Calculated properties

At the PET-OMAD-S (machine-learned potential) level, a two-dimensional crystal of Bi2 Ge1 Se2 Te2 (uniaxially strained in-plane by -2%, normal to a shortest lattice vector) shows an E_strain of 1.523 meV per atom and a uniaxial stress (tension positive) of -1.157 N/m.